Computed values

At the r2SCAN + a Boltzmann size-effect model level, tetragonal tin monophosphide ((100) single crystal, in-plane transport perpendicular to [010], fully diffuse surface scattering (p = 0)) (remark: not checked against measurements; its bulk resistivity comes from a calculation that missed its lab check) shows a 295 K resistivity of a 5 nm-thick film of 182 μΩ-cm, a 295 K resistivity of a 10 nm-thick film of 116 μΩ-cm and a 295 K resistivity of a 20 nm-thick film of 81.4 μΩ-cm.
At the r2SCAN + a Boltzmann size-effect model level, epsilon1-copper germanide in Pmmn (upper face (011), I parallel to the (011) plane and ⊥ [100], single grain, diffuse surfaces (p = 0), lattice parameters with a less than b) (remark: not checked against measurements; its bulk resistivity comes from a calculation that missed its lab check) shows a 295 K resistivity of a 5 nm-thick film of 17.5 μΩ-cm, a 295 K resistivity of a 10 nm-thick film of 12.9 μΩ-cm and a 295 K resistivity of a 20 nm-thick film of 10.4 μΩ-cm.
At the r2SCAN + a Boltzmann size-effect model level, orthorhombic palladium monosilicide ((011) single crystal, in-plane transport perpendicular to [100], fully diffuse surface scattering (p = 0)) (remark: not checked against measurements; its bulk resistivity comes from a calculation that missed its lab check) shows a 295 K resistivity of a 5 nm-thick film of 35.5 μΩ-cm, a 295 K resistivity of a 10 nm-thick film of 25.8 μΩ-cm and a 295 K resistivity of a 20 nm-thick film of 21.0 μΩ-cm.
According to r2SCAN + a Boltzmann size-effect model, AgAuZn2 in Fm-3m ((111) top surface, current along [10-1], single crystal with fully diffuse surfaces) (remark: not checked against measurements; its bulk resistivity comes from a calculation that missed its lab check) has a 295 K resistivity of a 5 nm-thick film of 15.2 μΩ-cm, a 295 K resistivity of a 10 nm-thick film of 10.9 μΩ-cm and a 295 K resistivity of a 20 nm-thick film of 8.58 μΩ-cm.
At the r2SCAN + a Boltzmann size-effect model level, D022 tantalum trialuminide in I4/mmm (tetragonal D0_22 ordering, Fuchs–Sondheimer p = 0, no grain-boundary scattering, averaged over orientations) (remark: not checked against measurements; its bulk resistivity comes from a calculation that missed its lab check) shows a 295 K resistivity of a 5 nm-thick film of 81.9 μΩ-cm, a 295 K resistivity of a 10 nm-thick film of 56.0 μΩ-cm, a 295 K resistivity of a 20 nm-thick film of 41.0 μΩ-cm and a 295 K resistivity of a 50 nm-thick film of 30.7 μΩ-cm.
At the r2SCAN + a Boltzmann size-effect model level, hcp calcium ((10-11)-oriented single crystal, current direction [-12-10], completely diffuse boundary scattering at the surfaces) shows a 295 K resistivity of a 5 nm-thick film of 27.3 μΩ-cm, a 295 K resistivity of a 10 nm-thick film of 18.7 μΩ-cm and a 295 K resistivity of a 20 nm-thick film of 13.8 μΩ-cm.
According to r2SCAN + a Boltzmann size-effect model, tetragonal Sc-Cu compound ScCu2 in I4/mmm ((001)-oriented single crystal, current direction [100], completely diffuse boundary scattering at the surfaces) (remark: not checked against measurements; its bulk resistivity comes from a calculation that missed its lab check) has a 295 K resistivity of a 5 nm-thick film of 20.0 μΩ-cm, a 295 K resistivity of a 10 nm-thick film of 16.3 μΩ-cm and a 295 K resistivity of a 20 nm-thick film of 14.1 μΩ-cm.
At the r2SCAN + a Boltzmann size-effect model level, L12 Al3Li ((111) single crystal, in-plane transport perpendicular to [10-1], fully diffuse surface scattering (p = 0)) (remark: not checked against measurements; its bulk resistivity comes from a calculation that missed its lab check) shows a 295 K resistivity of a 5 nm-thick film of 10.7 μΩ-cm, a 295 K resistivity of a 10 nm-thick film of 7.91 μΩ-cm and a 295 K resistivity of a 20 nm-thick film of 6.33 μΩ-cm.
At the r2SCAN + a Boltzmann size-effect model level, orthorhombic magnesium nickel germanide (MgNiGe) in Pnma ((101) single crystal, in-plane transport perpendicular to [010], fully diffuse surface scattering (p = 0)) (remark: not checked against measurements; its bulk resistivity comes from a calculation that missed its lab check) shows a 295 K resistivity of a 5 nm-thick film of 46.8 μΩ-cm, a 295 K resistivity of a 10 nm-thick film of 35.1 μΩ-cm and a 295 K resistivity of a 20 nm-thick film of 29.0 μΩ-cm.
According to r2SCAN + a Boltzmann size-effect model, orthorhombic Al-Ti compound Al2Ti in Cmmm ((111)-oriented top face, current direction [10-1], single-crystalline, specularity p = 0, a axis shorter than b) (remark: not checked against measurements; its bulk resistivity comes from a calculation that missed its lab check) has a 295 K resistivity of a 5 nm-thick film of 38.8 μΩ-cm, a 295 K resistivity of a 10 nm-thick film of 28.2 μΩ-cm and a 295 K resistivity of a 20 nm-thick film of 22.4 μΩ-cm.
According to r2SCAN + a Boltzmann size-effect model, CaCu5-type YCu5 ((10-11)-oriented single crystal, current direction [-12-10], completely diffuse boundary scattering at the surfaces) (remark: not checked against measurements; its bulk resistivity comes from a calculation that missed its lab check) has a 295 K resistivity of a 5 nm-thick film of 23.6 μΩ-cm, a 295 K resistivity of a 10 nm-thick film of 18.1 μΩ-cm and a 295 K resistivity of a 20 nm-thick film of 15.0 μΩ-cm.
At the r2SCAN + a Boltzmann size-effect model level, ScGe in Cmcm ((101) top surface, current along [10-1], single crystal with fully diffuse surfaces) (remark: not checked against measurements; its bulk resistivity comes from a calculation that missed its lab check) shows a 295 K resistivity of a 5 nm-thick film of 71.3 μΩ-cm, a 295 K resistivity of a 10 nm-thick film of 55.9 μΩ-cm and a 295 K resistivity of a 20 nm-thick film of 47.3 μΩ-cm.
At the r2SCAN + a Boltzmann size-effect model level, tetragonal Ti-Pt compound TiPt8 in I4/mmm ((110)-oriented single crystal, current direction [001], completely diffuse boundary scattering at the surfaces) (remark: not checked against measurements; its bulk resistivity comes from a calculation that missed its lab check) shows a 295 K resistivity of a 5 nm-thick film of 18.1 μΩ-cm, a 295 K resistivity of a 10 nm-thick film of 15.0 μΩ-cm and a 295 K resistivity of a 20 nm-thick film of 13.1 μΩ-cm.
At the r2SCAN + SOC + a Boltzmann size-effect model level, CsCl-type ruthenium monosilicide in Pm-3m (monocrystalline, zero surface specularity, mean over crystallographic orientations) (remark: not checked against measurements; its bulk resistivity comes from a calculation that missed its lab check) shows a 295 K resistivity of a 5 nm-thick film of 19.3 μΩ-cm, a 295 K resistivity of a 10 nm-thick film of 12.7 μΩ-cm, a 295 K resistivity of a 20 nm-thick film of 8.97 μΩ-cm and a 295 K resistivity of a 50 nm-thick film of 6.38 μΩ-cm.
According to r2SCAN + a Boltzmann size-effect model, tetragonal Au-Be compound Au2Be in I4/mmm (monocrystalline, zero surface specularity, mean over crystallographic orientations) (remark: not checked against measurements; its bulk resistivity comes from a calculation that missed its lab check) has a 295 K resistivity of a 5 nm-thick film of 16.4 μΩ-cm, a 295 K resistivity of a 10 nm-thick film of 12.4 μΩ-cm, a 295 K resistivity of a 20 nm-thick film of 10.2 μΩ-cm and a 295 K resistivity of a 50 nm-thick film of 8.94 μΩ-cm.
At the r2SCAN + a Boltzmann size-effect model level, CrB-type HfAl ((001) single crystal, in-plane transport perpendicular to [100], fully diffuse surface scattering (p = 0)) (remark: not checked against measurements; its bulk resistivity comes from a calculation that missed its lab check) shows a 295 K resistivity of a 5 nm-thick film of 63.5 μΩ-cm, a 295 K resistivity of a 10 nm-thick film of 53.3 μΩ-cm and a 295 K resistivity of a 20 nm-thick film of 48.3 μΩ-cm.
According to r2SCAN + a Boltzmann size-effect model, CaNi2Si2 in I4/mmm ((101) top surface, current in that plane and perpendicular to [010], single crystal with fully diffuse surfaces) (remark: not checked against measurements; its bulk resistivity comes from a calculation that missed its lab check) has a 295 K resistivity of a 5 nm-thick film of 22.5 μΩ-cm, a 295 K resistivity of a 10 nm-thick film of 17.3 μΩ-cm and a 295 K resistivity of a 20 nm-thick film of 14.6 μΩ-cm.
According to r2SCAN + a Boltzmann size-effect model, alpha-Rh2As ((110)-oriented single crystal, current direction [1-10], completely diffuse boundary scattering at the surfaces) (remark: not checked against measurements; its bulk resistivity comes from a calculation that missed its lab check) has a 295 K resistivity of a 5 nm-thick film of 11.8 μΩ-cm, a 295 K resistivity of a 10 nm-thick film of 8.39 μΩ-cm and a 295 K resistivity of a 20 nm-thick film of 6.47 μΩ-cm.
At the r2SCAN + a Boltzmann size-effect model level, θ-CuGa2 in P4/mmm ((111) top surface, current in that plane and perpendicular to [1-10], single crystal with fully diffuse surfaces) (remark: not checked against measurements; its bulk resistivity comes from a calculation that missed its lab check) shows a 295 K resistivity of a 5 nm-thick film of 21.4 μΩ-cm, a 295 K resistivity of a 10 nm-thick film of 15.4 μΩ-cm and a 295 K resistivity of a 20 nm-thick film of 12.2 μΩ-cm.
At the r2SCAN + a Boltzmann size-effect model level, C15 Al2Y ((111)-oriented single crystal, current direction [10-1], completely diffuse boundary scattering at the surfaces) (remark: not checked against measurements; its bulk resistivity comes from a calculation that missed its lab check) shows a 295 K resistivity of a 5 nm-thick film of 43.4 μΩ-cm, a 295 K resistivity of a 10 nm-thick film of 36.2 μΩ-cm and a 295 K resistivity of a 20 nm-thick film of 32.1 μΩ-cm.
At the r2SCAN + a Boltzmann size-effect model level, Al6Re in Cmcm ((001) top surface, current in that plane and perpendicular to [110], single crystal with fully diffuse surfaces) (remark: not checked against measurements; its bulk resistivity comes from a calculation that missed its lab check) shows a 295 K resistivity of a 5 nm-thick film of 109 μΩ-cm, a 295 K resistivity of a 10 nm-thick film of 82.6 μΩ-cm and a 295 K resistivity of a 20 nm-thick film of 69.9 μΩ-cm.
At the RPBE + a Boltzmann size-effect model level, TaPd2 in Immm (averaged over orientations, single crystal with fully diffuse surfaces) (remark: not checked against measurements; its bulk resistivity comes from a calculation that missed its lab check) shows a 295 K resistivity of a 5 nm-thick film of 32.7 μΩ-cm, a 295 K resistivity of a 10 nm-thick film of 26.0 μΩ-cm, a 295 K resistivity of a 20 nm-thick film of 22.5 μΩ-cm and a 295 K resistivity of a 50 nm-thick film of 20.3 μΩ-cm.
At the r2SCAN + a Boltzmann size-effect model level, rocksalt titanium carbide in Fm-3m ((001) single crystal, in-plane transport perpendicular to [110], fully diffuse surface scattering (p = 0)) (remark: not checked against measurements; its bulk resistivity comes from a calculation that missed its lab check) shows a 295 K resistivity of a 5 nm-thick film of 26.2 μΩ-cm, a 295 K resistivity of a 10 nm-thick film of 19.9 μΩ-cm and a 295 K resistivity of a 20 nm-thick film of 16.0 μΩ-cm.
At the r2SCAN + a Boltzmann size-effect model level, orthorhombic Ca-Mg-Pt compound Ca2MgPt2 in Immm (monocrystalline, zero surface specularity, mean over crystallographic orientations) (remark: not checked against measurements; its bulk resistivity comes from a calculation that missed its lab check) shows a 295 K resistivity of a 5 nm-thick film of 24.6 μΩ-cm, a 295 K resistivity of a 10 nm-thick film of 17.5 μΩ-cm, a 295 K resistivity of a 20 nm-thick film of 13.6 μΩ-cm and a 295 K resistivity of a 50 nm-thick film of 11.1 μΩ-cm.